r²SCAN run on N dangling bond (backed by three Si) near the interface of Si3N4 on Si(111), 5.2 Å into the amorphous Si3N4 from interface 1, total charge 0, reaction: N-H + H′2 → N-H′ + HH′ (remark: one path at one site in one model; not checked against measurements) finished: ΔEIS relative to a lone neutral passivated DB and H2 gas = 0.61 eV, E(TS) w.r.t. isolated passivated site (q = 0) + gas-phase H2 = 2.13 eV, final-state energy minus the summed energies of the separate neutral passivated site and gas-phase H2 molecule = 0.61 eV
r2SCAN+rVV10 run on O dangling bond with a single Si backbond near the SiO2/Si-strained Si0.75Ge0.25(110) interface, 5.7 Å into the amorphous SiO2 from interface 1, total charge 0, reaction: O-H + H′2 → O-H′ + HH′ (remark: one path at one site in one model; the same calculation in HSE06 missed its lab check) finished: ΔEIS relative to a lone neutral passivated DB and H2 gas = -0.06 eV, E(TS) w.r.t. isolated passivated site (q = 0) + gas-phase H2 = 2.66 eV, final-state energy minus the summed energies of the separate neutral passivated site and gas-phase H2 molecule = -0.06 eV
HISS run on N dangling bond bonded to two Si and one Ga, close to the interface of Si3N4 on polar Al0.25Ga0.75N faces, 1.4 Å into the amorphous Si3N4 from interface 1, the metal face, (0001), of Al0.25Ga0.75N against Si3N4, total charge 0, reaction: N-H + H′2 → N-H′ + HH′ (remark: one path at one site in one model; not checked against measurements) finished: ΔEIS relative to a lone neutral passivated DB and H2 gas = 0.43 eV, E(TS) w.r.t. isolated passivated site (q = 0) + gas-phase H2 = 2.40 eV, final-state energy minus the summed energies of the separate neutral passivated site and gas-phase H2 molecule = 0.44 eV